Simulation summary

compound, space group, theory, formation enthalpy [eV/atom]
In7N2P5, R3m, SevenNet-l3i5 (machine-learned potential), -0.02
Rb2HgGeSe4, I-42m, HSE06 hybrid DFT, -0.79